## tetragonal Ag2InBS4 in I-4, #82, (001) in-plane biaxial strain of +3%, no out-of-plane cell relaxation
HSE results
theoretical minimum vertical band gap: 2.209 eV

## Cu3Au-type PtCu3, under uniaxial strain of +3% in the [110] direction
r2SCAN+rVV10 results
density of states within about 0.2 eV of the Fermi energy: 0.432 states/eV per atom
⟨vF⟩: 6.093 10⁵ m/s

## hexagonal Cu6InSn in P-6m2, #187, using the Ni6InSn cell parameters
HSE results
density of states within about 0.2 eV of the Fermi energy: 0.213 states/eV per atom

## tetragonal RbLi2OCl in P4/mmm, #123
PBEsol+D3(BJ) results
mean atomic volume: 18.5 A^3/atom

## rutile SnO2 in P42/mnm, #136
GW (G₀W₀@PBEsol) results
theoretical band-gap energy: 2.51 eV
expt.: band gap = 3.5 eV (rutile)

## trigonal CrCdInF6 in P312, #149
r²SCAN results
E_form: -2.58 eV/atom

## monoclinic VB3 in C2/m, #12
HSE03+SOC results
mean atomic volume: 7.6 A^3/atom

## TiMnSb in P4/nmm
MS0 results
E_form: -0.32 eV/atom